Compound & Space group & Theory & E$_{f}$ [eV atom⁻¹] \\
\hline
trigonal Ru$_{2}$CoLa$_{6}$Ba$_{3}$ & P$\bar{3}$1m & MACE-MPA-0 (machine-learned potential) & -0.14 \\
monoclinic Hg$_{4}$CdSe$_{2}$Te$_{3}$ & C2/m & DFT-PBEsol & -0.13 \\